Calculated properties

[DFT-r2SCAN] tetragonal IrMnTaZn (I-4m2): largest spin moment within a sphere = 3.68 μB
[DFT-r2SCAN] cubic CuRh2Ta (Fm-3m): mean Bader charge (Ta) = 1.55 e, mean Bader charge (Rh) = -0.79 e, mean Bader charge (Cu) = 0.04 e